Computed values

DFT-r2SCAN run on amorphous oxide of Ga and Zn in the atomic ratio 2:1, Ga atom (bonded to 4 O; 3.74 Å from the defect) at an O vacancy with one H 2.5 Å away (charge -1; as H on metal; the missing O was bonded to 2 Ga and 2 Zn; the metals nearest to the vacant site are Zn at 1.6 Å, Ga at 2.1 Å, Ga at 2.2 Å, Zn at 2.4 Å and Ga at 3.6 Å) (remark: not checked against measurements; a learned potential made the glass; metals trap two of the electrons; without the cell's charged background, about 0.2 eV higher per unit of positive charge; with the core hole its sign may differ) finished: initial-state Ga 1s core-level binding energy shift relative to the Ga average in the defect-free film = -0.15 eV, ΔEB(Ga 1s, initial state) with respect to the same site in the defect-free cell = 0.00 eV
DFT-r2SCAN run on amorphous oxide of In and Ga in the atomic ratio 1:2, Ga atom (bonded to 4 O; 3.80 Å from the defect) at interstitial H (charge +1; as a hydroxyl; nearest metals Ga at 2.5 Å, Ga at 2.7 Å, Ga at 2.7 Å, In at 2.7 Å and Ga at 3.3 Å) (remark: not checked against measurements; a learned potential made the glass; without the cell's charged background, about 0.2 eV higher per unit of positive charge; with the core hole its sign may differ) finished: initial-state Ga 1s core-level binding energy shift relative to the Ga average in the defect-free film = 0.21 eV, ΔEB(Ga 1s, initial state) with respect to the same site in the defect-free cell = 0.06 eV
DFT-r2SCAN run on amorphous Ga-Zn oxide (Ga:Zn = 5:1), Ga atom (bonded to 4 O; 3.80 Å from the defect) at an O vacancy holding one H (charge +1; as H on metal; the missing O was bonded to 3 Ga; nearest metals Ga at 1.6 Å, Ga at 1.9 Å, Ga at 3.0 Å, Ga at 3.2 Å and Ga at 3.6 Å) (remark: not checked against measurements; a learned potential made the glass; includes a lasting rearrangement of the glass; without the cell's charged background, about 0.2 eV higher per unit of positive charge; with the core hole its sign may differ) finished: initial-state Ga 1s core-level binding energy shift relative to the Ga average in the defect-free film = -0.12 eV, ΔEB(Ga 1s, initial state) with respect to the same site in the defect-free cell = -0.47 eV
DFT-r2SCAN run on amorphous Ga2O3, Ga atom (bonded to 4 O and 1 H; to 5 O without the defect; 1.81 Å from the defect) at an O vacancy with one H 2.6 Å away (charge -1; as H on metal; the missing O was bonded to 4 Ga; the metals nearest to the vacant site are Ga at 1.5 Å, Ga at 1.8 Å, Ga at 2.3 Å, Ga at 2.3 Å and Ga at 3.3 Å) (remark: not checked against measurements; a learned potential made the glass; metals trap two of the electrons; without the cell's charged background, about 0.2 eV higher per unit of positive charge; with the core hole its sign may differ) finished: initial-state Ga 1s core-level binding energy shift relative to the Ga average in the defect-free film = 0.01 eV, ΔEB(Ga 1s, initial state) with respect to the same site in the defect-free cell = -0.07 eV
DFT-r2SCAN run on amorphous oxide of In and Ga in the atomic ratio 1:5, Ga atom (neighbours O at 1.84, 1.85, 1.86 and 1.88 Å; nearest metal Ga at 3.16 Å; 2.27 Å from the defect) at an O vacancy (charge +2; the missing O was bonded to 1 In and 2 Ga; nearest metals Ga at 1.9 Å, In at 2.2 Å, Ga at 2.3 Å, Ga at 3.2 Å and Ga at 3.3 Å) (remark: not checked against measurements; a learned potential made the glass; without the cell's charged background, about 0.2 eV higher per unit of positive charge; with the core hole its sign may differ) finished: initial-state Ga 1s core-level binding energy shift relative to the Ga average in the defect-free film = 0.58 eV, ΔEB(Ga 1s, initial state) with respect to the same site in the defect-free cell = 0.44 eV
DFT-r2SCAN run on amorphous InGaZnO₄ with a low mass density of 5.24 g cm⁻³, Ga atom (bonded to 4 O; 2.83 Å from the defect) at an O vacancy (charge +2; the missing O was bonded to 1 In, 1 Ga and 1 Zn; nearest metals Ga at 2.4 Å, In at 2.5 Å, Zn at 2.6 Å, Ga at 2.8 Å and Zn at 3.3 Å) (remark: not checked against measurements; a learned potential made the glass; without the cell's charged background, about 0.2 eV higher per unit of positive charge; with the core hole its sign may differ) finished: initial-state Ga 1s core-level binding energy shift relative to the Ga average in the defect-free film = 0.54 eV, ΔEB(Ga 1s, initial state) with respect to the same site in the defect-free cell = 0.16 eV